DFT results

monoclinic KWF5 (C2/c) was studied in r²SCAN+U, where its calculated bandgap energy equals 2.7 eV.